DFT results

formula  symmetry  case  theory  magnitude of the slip vector [Å]
MoC  No. 187  glide on (01-10) with slip vector 1/3[2-1-10]  DFT-r2SCAN  2.912
AlAs  No. 216  glide on (111) with slip vector 1/6[11-2], in the glide set, with 2×10²⁰ free electrons per cm³  DFT-r2SCAN  2.318
C  No. 227  glide on (111) with slip vector 1/6[11-2], in the glide set  DFT-r2SCAN  1.453
Ti  P63/mmc  slip by 1/3[1-100] on (0001), under 2% tensile biaxial strain in the plane  DFT-r2SCAN  1.729